Calculated properties

Crystal  Theory  Remark  Hirshfeld charge on the Ru in the product [e]
bimolecular gas-phase addition step HF + RuO4 → RuO3(OH)F  ωB97X-D3(BJ)  a species has a lower, rearranged form  1.07